Calculated properties

| formula | system | theory | remark | result |
|---|---|---|---|---|
| Al(CH3CH(CH2)CH3)3 adsorbed on Al-terminated θ-CuAl2(001) precovered with 21.9 Cu per nm² | A = 1.83 nm² | rev-vdW-DF2 | the layer has a lower arrangement that the search missed; the layer is metastable | shortest bond from adsorbate Al to surface Cu 2.43 Å; shortest bond from adsorbate C to surface Cu 2.12 Å; longest Al-C bond length within the adsorbate 2.21 Å; longest C-C bond length within the adsorbate 1.54 Å |
| adsorbed Al(acac)(CH₃) on copper (111) | acac: acetylacetonate | rev-vdW-DF2 | - | shortest bond from adsorbate Al to surface Cu 2.60 Å; Al-C bond length within the adsorbate 1.97 Å; longest C-C bond length within the adsorbate 1.49 Å; Al-O bond length within the adsorbate 1.84 Å; C-O bond length within the adsorbate 1.30 Å |